DFT results

r2SCAN on r2SCAN+rVV10 geometries run on Rh(111) (clean surface), surface Rh atom (bonded to 9 Rh, and to C and Ni of the adsorbate; 0.1 Å above the adsorbate-free surface's top heavy atom) beside the adsorbed product of the step Ni(CO)4 → Ni(CO)3* + CO*, surface coverage 1.01 nm⁻² (remark: the product may have lower forms) finished: Bader charge on Rh in the ground state = 0.00 e, Bader charge on core-ionised Rh, counting the hole's positive charge = -0.12 e
r2SCAN+rVV10 run on Sb_4/H:Si(100)-(2×1), each dimer atom singly H-capped, lowest total energy among the structures sampled, no cluster-surface reaction (remark: this method missed its lab check; a much lower form may have been missed; the flat form isn't level) finished: average energy per atom needed to remove all atoms of the cluster from the surface to vacuum as free atoms = 2.37 eV
LAK on r2SCAN geometries run on heavily doped CdTe (F-43m) with 6.25% substitution of Te by P ([P] = 9.0×10²⁰ cm⁻³), ordered neutral dopants, r2SCAN+rVV10 lattice parameters of the pristine host, spin-orbit coupling neglected (remark: not checked against measurements) finished: E_VBM − EF = 0.182 eV, depth of the Fermi level below the CBM = 1.545 eV
r2SCAN run on polar orthorhombic (Pca21) HfO2 with Y on 6.25% of the cation sites and H on 3.12% of the anion sites, stress-free, one quasi-random Hf30Y2O62H2 cell, uniform polarization reversal with oxygen crossing the cation planes, through Pbcm (remark: not checked against measurements) finished: transition-state energy for polarization switching, relative to the initial polar state = 171.3 meV per formula unit, E_reversed − E_initial (dopants fixed in place) = -0.1 meV per formula unit, c-axis spontaneous polarization, half the polarization change on switching = 68.0 μC cm⁻²
ωB97M-V with measured sublimation enthalpies and rev-vdW-DF2's formation energy of the solid run on the reaction 3/2 Al(C2H5)3(g) + IrCl(CO)3(g) → IrAl(s) + 1/2 Al(C2H5)Cl2(g) + 2 C2H4(g) + 2 C2H6(g) + 3 CO(g) (remark: this method missed its lab check) finished: reaction enthalpy ΔH at T = 298 K = -1.54 eV
r2SCAN run on non-crystalline In–Ga–Zn oxide with [In]:[Ga]:[Zn] = 1:3:2, Zn atom (bonded to 4 O; 3.16 Å from the defect) at an O vacancy (charge 0; the missing O was bonded to 1 In and 2 Ga; nearest metals Ga at 1.6 Å, Ga at 1.8 Å, In at 2.5 Å, Ga at 3.0 Å and Zn at 3.2 Å) (remark: such values missed their lab check; a learned potential made the glass) finished: ⁶⁷Zn NQCC (C_Q) = 14.4 MHz, EFG asymmetry parameter η = 0.31
r2SCAN on r2SCAN+rVV10 geometries run on hydroxylated wz-ZnO(0001) (5.6 μ-OH nm⁻²), C atom (bonded to 2 H, C and S) of intact adsorbed EtSH, surface coverage 0.92 nm⁻² (remark: the slab has an unscreened polarization field; at best metastable, as a reacted form is lower; a bond of the surface opens) finished: Bader charge on C in the ground state = -0.11 e, Bader charge on core-ionised C, counting the hole's positive charge = -1.09 e, change in adsorbate Bader electron population from the ground state to the core-hole state (overestimates electron transfer) = 0.20
harmonic transition-state theory on RPBE//rev-vdW-DF2 run on the reaction CH3C(CH2)CH2* → tmm* + H* on Al/Ru-terminated RuAl(110), tmm: trimethylenemethane (remark: a stray imaginary mode, so a lower structure may lie near) finished: decadic logarithm of the forward rate coefficient in s⁻¹ at 200 °C = 7.0, decadic logarithm of the forward rate coefficient in s⁻¹ at 300 °C = 8.1, decadic logarithm of the forward rate coefficient in s⁻¹ at 400 °C = 8.9, log10 kb (s⁻¹ per site, unit coverages) at 300 °C = 7.7